Simulation summary

CsCl-type AgCd, Li_Ag, 25% Li substitution by rSCAN → DOS within ~0.4 eV of E_F 0.250 states/eV per atom
GePbSi3 in Imm2, orthorhombic by DFT (PBEsol) → formation energy from the elements 0.22 eV/atom
ClHg2O in P-1, triclinic, In_Hg (2-fold site), sublattice concentration 1/16 by BEEF-vdW (remark: doubtful: it includes the strain energy of another functional's geometry) → energy of substitution -1.35 eV
HfRhGe in P-62m, (10-10) surface, 22.7 Å film by HSE06 hybrid DFT → calculated energy band gap 0.00 eV
IrPTe(001) slab in P21/c, monoclinic, 9.1 Å thick film by N12-SX → E_vac − E_CBM 4.27 eV
AgCl6LiPb2 in R3, rhombohedral, neutral O_i, pure-element reservoirs, 40-atom supercell by DFT (PBEsol) → formation energy E_f 0.80 eV
FLuS(11-20) slab in R-3m, rhombohedral, 3.9 Å thick film by HSE06 hybrid DFT → ionization potential (IP) 7.34 eV
KLaIn2Cl6 in R3, neutral H interstitial, 30-atom cell by HSE06 hybrid DFT → largest atomic shift in the host crystal 1.239 Å
F5KNaNbO(100) slab in P4/nmm, tetragonal, 6.0 Å thick film by HSE06 hybrid DFT → calculated minimum direct energy gap 6.679 eV
SbSc5Se4 in C2/m, monoclinic, S_Se (site 1 of 2), sublattice concentration 1/12 by r²SCAN+D3(BJ)+SOC (remark: doubtful: it includes the strain energy of another functional's geometry) → energy of substitution -0.63 eV
I5LiNa4(100) slab in Immm, orthorhombic, 4.4 Å thick film by optB88-vdW → E_vac − E_CBM 1.89 eV
Pt2Ru in I4/mmm, tetragonal, neutral V_Ru, supercell of 27 atoms by DFT (PBEsol) → DOS within ~0.4 eV of E_F 1.223 states/eV per atom
Sc3InO2 in Pmmn by MGGAC → DOS within ~0.4 eV of E_F 0.312 states/eV per atom
As32Cd15Mn in I222, orthorhombic by DFT-LDA → calculated HOMO-LUMO energy gap ΔE_HL 0.075 eV
GaAl5 in P-6m2, (11-20) surface, 7.1 Å film by HSE06 hybrid DFT (remark: doubtful: it includes the strain energy of another functional's geometry) → surface energy per unit area 0.94 J m-2
Cs2CaMnF6 in Fm-3m, neutral F vacancy, 30-atom cell by DD-PBE0 (remark: doubtful: the moment doesn't fit the electron count, so bands are partly filled on this k-mesh) → calculated largest E_g near the Fermi energy 4.033 eV, calculated HOMO-LUMO energy gap ΔE_HL 0.000 eV, total spin magnetic moment of the cell 14.5 μ_B, max. atomic spin moment m_s 4.520 μ_B
Ti4Nb4Zn in I4/mmm by vdW-DF3-opt2 → DOS within ~0.4 eV of E_F 1.288 states/eV per atom
InLa2Pd4Zn3 in P-4m2, tetragonal, neutral V_La, pure-element reservoirs, 30-atom supercell by DFT (PBEsol) → formation energy E_f 3.75 eV
CuScZr4(110) slab in P4/mmm, tetragonal, 8.9 Å thick film by vdW-DF-cx (remark: doubtful: it includes the strain energy of another functional's geometry) → surface energy per unit area 1.86 J m-2
GeO8Si2Sn in P-4, tetragonal, neutral Ge_Si, supercell of 24 atoms by r2SCAN meta-GGA → calculated largest E_g near the Fermi energy 4.256 eV, calculated HOMO-LUMO energy gap ΔE_HL 4.256 eV
GaNi2Ti(110) slab in P4/mmm, tetragonal, 4.3 Å thick film by HSE06 hybrid DFT → electron work function 4.32 eV
CdMgS6Zn4 in R3, rhombohedral, Hg_Cd, sublattice concentration 1/4 by r2SCAN meta-GGA → calculated largest E_g near the Fermi energy 2.532 eV, calculated HOMO-LUMO energy gap ΔE_HL 2.532 eV
ScAlN2 in P4mm by r2SCAN meta-GGA → lattice parameter a 3.068 Å, unit cell dimension c 12.73 Å
Mg4In3Ga in P4/mmm, (110) surface, 9.1 Å film by DFT (PBEsol) → electron work function 3.96 eV